Computed values

[optB88-vdW] Nb2TaAu2 (I4/mmm), on the lattice of Nb2VAu2: density of states N(E) averaged over approximately E_F ± 0.2 eV = 0.689 states/eV per atom